Formula & Space group & Case & Functional & Remark & Result & experiment \\
\hline
molybdenum(IV) telluride & R-3m, No. 166 & temperature: 600, carriers: electrons, doping: 19 & r²SCAN's bands with HSE06's correction to the gap (with spin-orbit coupling) & - & calculated E$_g$^SOC 1.24 eV & MoTe2 (2H): band gap = 1.0 eV (approximate value) \\
Rb2PbF6 & P-3m1 & - & r²SCAN0 & without LO-TO splitting & maximum zone-center phonon frequency (no LO-TO splitting) 549 cm-1 & - \\
B12 Ta5 Ti1 & R-3m, No. 166 & - & r²SCAN & - & net spin moment 0.00 μB/atom & - \\
calcium digermanide & I4$_1$/amd, No. 141 & (114) surface plane & GGA-PBEsol & - & surface energy γ 0.60 J/m² & - \\
O4 Ru1 Y1 & P2$_1$/c, No. 14 & - & HSE & - & calculated band gap 1.89 eV & - \\
Cr1 O8 Ti2 V2 & P1, No. 1 & - & PBEsol+U, on the structure from r²SCAN+U, of the electrons alone, at long wavelengths & - & optical index n 3.402; optical anisotropy Δn 0.135 & - \\
As8 In5 Rb9 & Ccce, No. 68 & - & r²SCAN+rVV10 & - & formation enthalpy -0.57 eV/atom & - \\
Ba4 Ge2 Li1 N5 O1 & P-1, No. 2 & - & r²SCAN & - & shear elastic modulus 23 GPa; modulus of elasticity 62 GPa & - \\
Li1 S1 Tl1 & P4/nmm, No. 129 & - & GGA-PBEsol & - & calculated band gap 0.84 eV & - \\
ScBe6C4 & R-3m & - & r²SCAN & - & shear elastic modulus 186 GPa; modulus of elasticity 424 GPa & - \\
ordered In$_{0.25}$Al$_{0.75}$As & I-42m, No. 121 & (104) surface plane & r²SCAN+rVV10 & - & surface energy γ 0.90 J/m² & - \\
Ag7 Al29 Ta4 & P4/mmm, No. 123 & - & r²SCAN & - & mean interband contribution to Im ε between 800 and 2500 nm 73.7; spectrally averaged (700–1350 nm) volume-normalised absorption of a small nanosphere in water 2.2 μm² per μm³; spectrally averaged (400–700 nm) volume-normalised absorption of a small nanosphere in water 11.1 μm² per μm³ & - \\
Cu6 K1 Na1 S4 & P-3m1, No. 164 & - & r²SCAN+rVV10 & - & crystal density 3.73 g/cm³; E$_{compound}$ − E$_{competing}$ phases 55 meV/atom; crystal binding energy relative to isolated atoms 3.77 eV/atom & - \\
Cs1 Ni1 O2 & C2/m, No. 12 & temperature: 300 & Boltzmann equation in PET-OMat, on a structure that the potential relaxed and DFT didn't & without scattering by spins & average lattice thermal conductivity at 300 K from the Boltzmann transport equation with a machine-learned potential 2.77 W m-1 K-1; highest principal lattice thermal conductivity at 300 K from the Peierls–Boltzmann equation with a machine-learned force field 6.96 W m-1 K-1; min. principal κ$_L$ (300 K, BTE, MLIP) 0.60 W m-1 K-1; ratio of maximum to minimum directional lattice thermal conductivity at 300 K from the Boltzmann transport equation with a machine learning interatomic potential 11.62; MLIP-BTE average κ$_{lat}$ at 300 K with no isotope scattering 3.01 W m-1 K-1; MLIP lattice thermal conductivity in the a direction at 300 K from the phonon BTE 0.77 W m-1 K-1 & - \\
In4 Mg7 & P-6m2, No. 187 & - & r²SCAN & - & shear elastic modulus 24 GPa; modulus of elasticity 60 GPa & - \\
hafnium(IV) oxide & Pa-3, No. 205 & - & r²SCAN & - & net spin moment 0.00 μB/atom & - \\